DFT-r2SCAN run on W2MoReS8 (space group #25), under uniaxial strain of -0.75% in the [100] direction finished: calculated electronic band gap = 0.0 eV